compound; space group; method; magnetic moment [μB per atom]
Co8Al3C (cobalt aluminum carbide); #89; r2SCAN; 0.93